interstitial molecular H2 in amorphous indium gallium oxide (In:Ga = 1:2) by HSE06 (remark: a learned potential made the glass; not checked against measurements) -> std. dev. among sites neighboring voids of the lowest single-hop activation barrier from H2 to one metal-coordinated H plus a hydroxyl (charge 0) 0.19 eV, site-to-site standard deviation of the lowest activation energy for a single H2 hop (sites beside voids, charge 0) 0.54 eV